Computed values

Task: estimate the optPBE-vdW result for triclinic NbMn2MgO6 [P1].
Answer: formation energy per atom -2.4 eV/atom

Task: estimate the MACE-MPA-0 (machine-learned potential) result for IrPtNi2Al4 [I4mm].
Answer: formation energy per atom -0.8 eV/atom

Q: What does PBEsol give for orthorhombic Zn2SrO3 [Immm]?
A: The formation energy per atom is -1.9 eV/atom.

Task: estimate the RPA@r2SCAN result for orthorhombic ordered Nb0.25Ta0.75B [Pmm2].
Answer: formation energy per atom -0.9 eV/atom

Q: What does PET-OMat-S (machine-learned potential) give for orthorhombic FeYSi [Pnma]?
A: The formation energy per atom is -0.6 eV/atom.

Q: What does SevenNet-0 (machine-learned potential) give for Sc6Sn2N [P-3m1]?
A: The formation energy per atom is -0.9 eV/atom.

Task: estimate the GAM result for orthorhombic ordered In0.8Al0.2As0.1P0.1Sb0.8 [C222] (remark: doubtful: it includes the strain energy of another functional's geometry).
Answer: formation energy per atom 0.1 eV/atom

Q: What does MACE-MPA-0 (machine-learned potential) give for mu-Fe6Ta7?
A: The formation energy per atom is -0.2 eV/atom.

Q: What does LDA give for triclinic ordered LaIn0.25Ga0.75O3 [P-1] (remark: doubtful: it includes the strain energy of another functional's geometry)?
A: The formation energy per atom is -2.9 eV/atom.

Task: estimate the r2SCAN+D3(BJ) result for OsAs6O12 [R-3].
Answer: formation energy per atom -1.2 eV/atom

Q: What does PET-OMat-S (machine-learned potential) give for trigonal TiZr2S2Se4 [P3m1] (remark: doubtful: it includes the strain energy of another functional's geometry)?
A: The formation energy per atom is -1.3 eV/atom.

Task: estimate the PET-OMat-S (machine-learned potential) result for orthorhombic CoYSm [Immm].
Answer: formation energy per atom -0.1 eV/atom

Task: estimate the r2SCAN result for hexagonal Co3VB2 [P6/mmm].
Answer: formation energy per atom -0.1 eV/atom

Q: What does r2SCAN give for tetragonal GaPt2Fe [I4/mmm]?
A: The formation energy per atom is -0.5 eV/atom.

Q: What does PBEsol give for trigonal ordered Cd2SnS0.5Te2.5 [P3m1]?
A: The formation energy per atom is -0.3 eV/atom.

Q: What does PBEsol give for tetragonal LiPt5 [P4/mmm]?
A: The formation energy per atom is -0.1 eV/atom.

Q: What does LDA give for orthorhombic NiPdCo2Ru4 [Amm2] (remark: doubtful: it includes the strain energy of another functional's geometry)?
A: The formation energy per atom is 0.2 eV/atom.

Q: What does TPSS give for 2H-BaNiO3 [P63/mmc]?
A: The formation energy per atom is -1.8 eV/atom.

Task: estimate the LDA result for triclinic CH2P4 [P1] (remark: doubtful: it includes the strain energy of another functional's geometry).
Answer: formation energy per atom 0.3 eV/atom

Q: What does PBEsol give for monoclinic Ru3Cd2O8 [C2/m]?
A: The formation energy per atom is -1.0 eV/atom.

Task: estimate the OFR2 result for trigonal Fe2RuBa3Se9 [P-3m1] (remark: doubtful: it includes the strain energy of another functional's geometry).
Answer: formation energy per atom -0.9 eV/atom

Q: What does r2SCAN give for orthorhombic Sc4Cu2AsPSe4 [C222]?
A: The formation energy per atom is -1.1 eV/atom.

Q: What does r2SCAN+D3(BJ) give for trigonal Al2MgGeO6 [P-3m1]?
A: The formation energy per atom is -2.7 eV/atom.

Q: What does PBEsol give for tetragonal AlCr8 [I4/mmm]?
A: The formation energy per atom is 0.0 eV/atom.